First-principles data

Calculations on Ca₂Ni₂Cu intermetallic (Immm, No. 71) with SevenNet-l3i5 (machine-learned potential) yield a Voigt–Reuss–Hill shear modulus of 25.52 GPa, an E_VRH of 67.70 GPa, a Voigt-Reuss-Hill Poisson ratio ν_VRH of 0.326, a longitudinal wave speed c_L in a polycrystal of 4.588 km s⁻¹, a S-wave velocity of the polycrystalline material of 2.331 km s⁻¹ and a Debye characteristic temperature from elastic data of 294.3 K.
With DFT-LDA, we obtain for cesium rubidium copper antimonide (Cs₄RbCuSb₂) (R-3m, No. 166) ([1-100] axis strained uniaxially by -1%) (remark: doubtful) a hole eff. mass (directional harmonic avg.) of 0.862 m_e.
With DFT (PBEsol), we obtain for FeCo3Si2 (Cm) (Cm order with 38% unlike pairs) a D_calc of 7.634 g/cm^3, a ⟨d_NN⟩ of 2.317 angstrom, a unit-cell edge length a of 11.54 angstrom, a unit cell dimension b of 3.790 angstrom, a lattice parameter c of 6.879 angstrom and a conventional-cell β of 123.3 °.
With DFT (PBEsol), we obtain for thallium lead selenide (Tl₂PbSe₃) (P-1, No. 2) (in the Tl₂GeSe₃ lattice) a ⟨d_NN⟩ of 2.734 angstrom and a mean distance between the lead site and the 4 closest atoms of 2.936 angstrom.
Calculations on Ru₅InAl₄ intermetallic (P4/mmm, No. 123) (in the Fe₅InAl₄ lattice) with BLYP yield a N(E) within ~0.2 eV of E_F of 0.745 states/eV per atom.
Calculations on FeCo4Ni (P6/mmm) with HISS yield a magnetic moment per atom of 1.92 μB per atom.
Calculations on BaAlBO₃F₂ (P6₃/m, No. 176) (under an applied pressure of 8 GPa) with LMBJ (remark: doubtful) yield a hole eff. mass (directional harmonic avg.) of 4.648 m_e.
Calculations on MgTiNi₄ intermetallic (F-43m, No. 216) with r2SCAN meta-GGA yield a calculated VBM–CBM gap of 0.00 eV.
Calculations on α-Ti3Au (Pm-3m) with r²SCAN+rVV10 yield a ΔH_f of -0.27 eV/atom.
With DFT (PBEsol), we obtain for Fe2CoNi (I4/mmm) a V/N of 10.8 Å3/atom.
With DFT (PBEsol), we obtain for iron zirconium germanide (Fe₆ZrGe₄) (R-3m, No. 166) (120° magnetically ordered state) a N(E) within ~0.4 eV of E_F of 1.292 states/eV per atom, a highest spin moment of any atom of 1.477 Bohr magnetons and an energy difference E − E(ferromagnetic start) of 153.3 meV per Fe atom.
Calculations on niobium vanadium boride (Nb₄VB₆) (Cmmm, No. 65) with r2SCAN meta-GGA yield a V/N of 10.5 Å3/atom.
Calculations on nickel copper tin antimonide (Ni₄CuSn₂Sb) (I4/mmm, No. 139) with PET-OMat-S (machine-learned potential) yield a V/N of 16.8 Å3/atom.
Calculations on MgRhNiIn intermetallic (F-43m, No. 216) with DFT-LDA yield a calculated VBM–CBM gap of 0.00 eV.
With PET-OMat-S (machine-learned potential), we obtain for hafnium vanadium molybdenum nitride (Hf₂VMoN₂) (Amm2, No. 38) a Voigt–Reuss–Hill shear modulus of 87.17 GPa, an E_VRH of 230.3 GPa, a Voigt-Reuss-Hill Poisson ratio ν_VRH of 0.321, a longitudinal wave speed c_L in a polycrystal of 5.493 km s⁻¹, a S-wave velocity of the polycrystalline material of 2.820 km s⁻¹ and a Debye characteristic temperature from elastic data of 395.6 K.
With PET-OMAD-S+D3(BJ) (machine-learned potential), we obtain for In₂Ga₃As₂Sb₃ (R3m, No. 160) a ΔH_f of -0.07 eV/atom.